Task: estimate the r²SCAN result for TiMoSi2 (space group Pbam).
Answer: ρ_calc 5.54 g/cc, formation energy ΔE_cp relative to the most competing phases 155 meV per atom, energy of cohesion 5.40 eV atom⁻¹ and electronic density of states at the Fermi level N(E_F) 0.48 per eV per atom

Q: What does r²SCAN give for Ti4Mn2C (space group Fd-3m)?
A: The shear elastic modulus is 67 GPa and the Young's modulus (Y) is 171 GPa.

Q: What does r²SCAN+rVV10 give for WP2Se7 (space group P2_1)?
A: The heat of formation is -0.17 eV atom⁻¹.

Q: What does r²SCAN+rVV10 give for Ti3AuSb5 (space group P4/mmm)?
A: The calculated bandgap energy is 0.00 eV.

Q: What does r²SCAN give for NaSrNbVO6 (space group P2_1)?
A: The volume per atom is 11.9 A^3/atom.

Task: estimate the r²SCAN+U result for Cu2NiTeO5 (space group C2/m).
Answer: heat of formation -0.96 eV atom⁻¹

Q: What does HSE give for rhombohedral BFO (space group R3c)?
A: The calculated smallest direct band-gap energy E_g,dir is 3.43 eV.

Task: estimate the r²SCAN result for Cu5Si2 (space group C2/m).
Answer: ρ_calc 7.40 g/cc, formation energy ΔE_cp relative to the most competing phases 32 meV per atom, energy of cohesion 4.16 eV atom⁻¹ and electronic density of states at the Fermi level N(E_F) 0.25 per eV per atom

Task: estimate the r²SCAN result for AlPON2 (space group Cc).
Answer: magnetic moment 0.00 μ_B/atom

Task: estimate the r²SCAN+U+rVV10 result for Ge3MoO6 (space group P-1).
Answer: heat of formation -1.71 eV atom⁻¹

Q: What does r²SCAN give for LiSm2YTe5 (space group Immm) (remark: 4f levels left out)?
A: The calculated smallest direct band-gap energy E_g,dir is 0.83 eV.

Q: What does r²SCAN give for HfVF6 (space group Fm-3m)?
A: The magnetic moment is 0.00 μ_B/atom.

Q: What does r²SCAN give for Fe3CoB3 (space group I-4m2)?
A: The magnetic moment is 0.97 μ_B/atom.

Task: estimate the r²SCAN+rVV10 result for MgCdSb2 (space group P42/mmc).
Answer: volume per atom 35.1 A^3/atom

Task: estimate the r²SCAN result for Zr4IrSi4(114) (space group C2/m).
Answer: work function 4.21 eV

Task: estimate the GGA-PBEsol result for SrCoN (space group Pbcm).
Answer: ρ_calc 5.24 g/cc, formation energy ΔE_cp relative to the most competing phases 6 meV per atom and electronic density of states at the Fermi level N(E_F) 0.09 per eV per atom

Q: What does r²SCAN+rVV10 give for Fe4VSe5 (space group P2_1/m)?
A: The volume per atom is 19.9 A^3/atom.

Q: What does r²SCAN give for the (103) surface of Ti4Fe2Pd3Sn4 (space group P42/nmc)?
A: The surface energy per unit area is 1.60 J/m².

Task: estimate the r²SCAN+rVV10 result for Hg2ZnS3 (space group Pc).
Answer: heat of formation -0.41 eV atom⁻¹

Task: estimate the G0W0 from r²SCAN result for SrGa2GeSiO8 (space group P21/c) (start: r²SCAN).
Answer: smallest direct quasiparticle gap from G0W0 on top of r2SCAN 6.78 eV and E_g,dir − E_g (G0W0 on r2SCAN) 0.00 eV

Task: estimate the r²SCAN+rVV10 result for HgGeMoBr6 (space group P-1).
Answer: heat of formation -0.60 eV atom⁻¹

Task: estimate the HSEsol result for CsInI4 (space group P2_1/c).
Answer: calculated smallest direct band-gap energy E_g,dir 3.19 eV, ρ_calc 4.48 g/cc and formation energy ΔE_cp relative to the most competing phases -30 meV per atom

Task: estimate the r²SCAN result for Sr2GeO4 (strontium orthogermanate) (space group P2_1/c).
Answer: magnetic moment 0.00 μ_B/atom

Task: estimate the r²SCAN result for Mn2N3 (space group P-3m1).
Answer: heat of formation 0.04 eV atom⁻¹